Computed values

DFT-r2SCAN run on amorphous oxide of In and Zn in the atomic ratio 1:2, O atom (bonded to 1 In and 2 Zn; 3.83 Å from the defect) at interstitial H (charge +1; as a hydroxyl; nearest metals Zn at 2.5 Å, Zn at 2.5 Å, Zn at 2.7 Å, Zn at 2.7 Å and In at 2.8 Å) (remark: such values missed their lab check; a learned potential made the glass) finished: electric quadrupole coupling constant C_Q of the O-17 nucleus = 4.31 MHz, quadrupolar asymmetry = 0.10